DFT results

nickel monoaluminide (space group Pm-3m), Mg diffusion via vacancies, Ni-site substitutional–vacancy pair, vacancy also on the Ni site by PBEsol on r2SCAN geometries (remark: the same calculation in r2SCAN missed its lab check; an upper bound) -> diffusion activation energy at constant vacancy concentration 2.60 eV
scandium trialuminide (space group Pm-3m), Pd diffusion via vacancies, Al-site substitutional–vacancy pair, vacancy also on the Al site by PBEsol on r2SCAN geometries (remark: the same calculation in r2SCAN missed its lab check) -> diffusion activation energy at constant vacancy concentration 1.49 eV
tungsten monocarbide (space group P-6m2), Mo diffusion via vacancies, W-site substitutional–vacancy pair, vacancy also on the W site by PBEsol on r2SCAN geometries (remark: the same calculation in r2SCAN missed its lab check) -> diffusion activation energy at constant vacancy concentration 4.00 eV